Compound, Space group, Case, Functional, Calculated band gap [eV], measured
arsenopyrite-type AsFeSe, -, -, DD-RSH-CAM, 0.69, "band gap 0.6 eV (arsenopyrite type, ceramic, thermal gap, from data at 600-900 K, resistivity versus temperature)"
ordered In0.75Al0.25As0.5Sb0.5, P3m1, external pressure of 4 GPa, HISS+SOC, 0.38, -
Br3Cl3Rb2Te, Cm, -, r2SCAN, 2.37, -
BaCu2Ga2, I4/mmm, -, HSE06, 0.00, -